DFT results

HSE06 at r²SCAN's lattice gives B on Mg's site in MgO (Fm-3m) (charge +1, C3v symmetry) an interatomic distance d_B–O from the defect B, averaged over 3 adjacent O atoms of 1.402 angstrom.